According to transition-state theory on r2SCAN+rVV10 (no better than guessing on published processes), the initial uptake of MoCl5 with no inhibitor on bare Mo(110) versus α-cristobalite SiO2(101) with 4.9 single silanols per nm² (precursor pressure at the surface 10 Pa) (remark: this method missed its lab check on sticking probabilities; first steps on ideal surfaces, not a film's selectivity; this approach missed its lab check on selectivity; uptake on Mo(110) may be too high; uptake on hydroxylated cristobalite may be too high) has a log10 of the uptake rate on Mo(110) over that on hydroxylated cristobalite (250 °C) of 0.0, a log10 of the uptake rate on Mo(110) over that on hydroxylated cristobalite (400 °C) of 0.0 and a log10 of the uptake rate on Mo(110) over that on hydroxylated cristobalite (550 °C) of 0.2.